Computed values

Ba4Mn3TiO12 (R-3m) by r²SCAN => magnetic moment 0.00 Bohr magnetons per atom
Zr2CoNi (Amm2) by r²SCAN => elongation of the Wulff shape 1.07, Wulff shape flatness 1.06, surface energy weighted by Wulff facet area fractions 1.86 J/m^2, nanoparticle formation energy (size 5 nm) -0.091 eV/atom